{"compound": "AgNa2NpO6", "space_group": "C2/m, monoclinic", "method": "hybrid DFT (HSE06)", "remark": "Its Ag is formally divalent, but has no moment here. Opposed spins weren't tried, and may lie lower and have a far wider gap, so this state and its values may be false", "calculated lowest direct bandgap [eV]": 2.04, "calculated E_g (with SOC) [eV]": 1.71, "calculated direct gap E_g,dir with spin-orbit coupling included [eV]": 1.93}
{"compound": "AuLa3Se7Sn", "space_group": "P63, hexagonal", "method": "hybrid DFT (HSE06)", "calculated lowest direct bandgap [eV]": 2.18, "calculated E_g (with SOC) [eV]": 2.08, "calculated direct gap E_g,dir with spin-orbit coupling included [eV]": 2.11}